Computed values

1. cubic HfO2(111)/tetragonal MgH2(100) interface: r²SCAN+rVV10 with HSE06 band edges valence offset (film less substrate) -1.01 eV, conduction offset (film less substrate) -0.46 eV
2. P2/c MgWO4(010) on P3121 BeF2(10-10): r²SCAN+rVV10 with HSE06 band edges valence offset (film less substrate) 2.11 eV, conduction offset (film less substrate) -4.14 eV
3. trigonal Si3N4(10-10)/rhombohedral ZnSnF6(01-12) interface: r²SCAN+rVV10 with HSE06 band edges valence offset (film less substrate) 2.38 eV, conduction offset (film less substrate) 2.19 eV
4. orthorhombic GeSe(100)/orthorhombic Si2N2O(110) interface: r²SCAN+rVV10 with HSE06 band edges valence offset (film less substrate) 2.24 eV, conduction offset (film less substrate) -3.08 eV